Computed values

We ran PBEsol+SOC on Na2GeN2 (I4/mmm) (+1.5% biaxial strain in the (100) plane, other dimensions held) and found that its calculated band gap is 0.4 eV.
When MgSnSe2 (R-3m) is calculated with r2SCAN, the lowest optical phonon at the zone centre (negative if imaginary) is 51.73 cm⁻¹.